Calculated properties

[r2SCAN] one Y interstitial in FSG (SiOF) with 7% F, charge +1, mean over cells' lowest sites (remark: this method missed its lab check; the glass is a bond-switching model): distance from Y to its nearest atom = 1.99 Å